Calculated properties

Calculations on KYZnCl<sub>6</sub> (P312) with r2SCANh yield a theoretical E<sub>g</sub> (direct) of 5.805 eV.